When orthorhombic NiNbB₄ (space group Cmmm, #65) is calculated with HSE (remark: doubtful: it includes the strain energy of another functional's geometry), the formation energy is -0.34 eV per atom.